DFT results

## Fe3Pd5 (space group P4/mmm), (110) surface, slab thickness = 3.8 Å
DFT-HSE06 results
electronic density of states near the Fermi level (within about 0.2 eV): 0.347 states/eV per atom
DOS spin polarization near E_F: -23.11 %
largest local magnetic moment (spin contribution): 3.549 μB

## HfAgZn (space group P-62m)
DFT-r2SCAN results
electronic density of states near the Fermi level (within about 0.2 eV): 0.500 states/eV per atom
G_VRH: 42.69 GPa
E_Hill: 114.3 GPa
C11: 196.3 GPa
C12: 78.82 GPa
C13: 101.6 GPa

## TaSi2C3 (space group P3m1), (11-20) surface, slab thickness = 7.0 Å
DFT-r2SCAN results
electronic density of states near the Fermi level (within about 0.2 eV): 0.333 states/eV per atom

## Sr2Sn2Bi (space group Cmmm), (110) surface, slab thickness = 4.4 Å
r²SCAN+SOC results
electronic density of states near the Fermi level (within about 0.2 eV): 1.124 states/eV per atom